DFT results

* V<sub>2</sub>O<sub>3</sub>F<sub>3</sub> [P1, triclinic]: SOGGA maximum local spin moment 0.591 Bohr magnetons
* ilmenite-type ZnTiO3 [R-3], Ni substituting for Zn, 25% Ni: HSE lattice parameter a 5.056 angstrom, c-axis lattice parameter 13.88 angstrom, average distance from the impurity site to the 6 nearest atoms 2.089 angstrom, ΔV<sub>atom</sub>/V<sub>atom</sub> -0.690 %
* Ti<sub>2</sub>Co<sub>8</sub>CuNi [P-4m2, tetragonal]: GGA-PBEsol mass per unit volume 8.345 g/cc, average distance from each atom to its closest neighbor 2.413 angstrom, Cu–neighbour distance averaged over the 16 closest atoms 2.733 angstrom, Ni–neighbour distance averaged over the 16 closest atoms 2.713 angstrom
* NbRhPtCu [I-4m2, tetragonal]: r²SCAN N(E) within ~0.4 eV of E<sub>F</sub> 0.406 states/eV per atom
* W<sub>5</sub>MoIr<sub>5</sub>Cu [Pm, monoclinic], substitutional Ta impurity at the W site (site 5 of 5), on 1 of 10 sublattice sites: r²SCAN substitution energy -0.6 eV
* Rh<sub>4</sub>Sn<sub>3</sub>As [Pm, monoclinic], substitutional Pd impurity at the Rh site (next to 1 As, 2 Rh and 5 Sn), on 1 of 16 sublattice sites: GGA-PBEsol substitution energy -0.3 eV
* TiTaW<sub>2</sub> [P4mm, tetragonal], neutral H interstitial defect, 32-atom supercell, elemental reference states: PET-OMat-S (machine-learned potential) E<sub>form</sub> -0.6 eV
* Co<sub>4</sub>Al<sub>13</sub> [Pnnm, orthorhombic], substitutional Hg impurity at the Al site (site 8 of 15), on 1 of 78 sublattice sites: DFT-LDA (remark: doubtful: it includes the strain energy of another functional's geometry) substitution energy 1.0 eV